Calculated properties

At the r2SCAN+rVV10 level, K5NaO2Cl2 in #38 shows a conduction-band effective mass of 0.44 mₑ.
According to DFT (r2SCAN), Mg2InGa in #123 has a magnitude of C_Q(In) of 48.4 MHz, a highest NQR transition frequency for In of 8.06 MHz, an electric field gradient V_zz at Ga of -3.65 ×10²¹ V/m², an electric field gradient asymmetry η at the gallium nucleus of 0.00, a magnitude of C_Q(Ga) of 15.1 MHz and a highest NQR transition frequency for Ga of 7.54 MHz.